First-principles data

Q: What does N12 give for a (10-10)-oriented surface of La3FeGa3Ge2 [P-62m] (12.3 Å film) (remark: doubtful)?
A: The DOS within ~0.2 eV of E_F is 0.419 states/eV per atom.

Q: What does DFT-r2SCAN give for Cs2MoF6 [P-3m1]?
A: The a is 6.270 angstrom and the unit-cell parameter c is 5.020 angstrom.